Simulation summary

crystal	space group	case	method	remark	surface energy γ [J/m^2]
tetragonal Zr4Ag3	I4/mmm	(100)-oriented surface, 6.7 Å thin film	HSE	doubtful: it includes the strain energy of another functional's geometry	1.71